DFT results

r2SCAN gives tetragonal Zr2MoIn (P4/mmm) an elastic constant (C11) of 208 GPa, an elastic constant (C12) of 90.6 GPa, an elastic constant (C13) of 92.9 GPa, an elastic constant (C33) of 150 GPa, an elastic constant (C44) of 44.6 GPa and an elastic constant (C66) of 56.6 GPa.
r2SCAN+rVV10 gives rhombohedral LiCePo2 (R-3m) a formation energy of -1.25 eV/atom.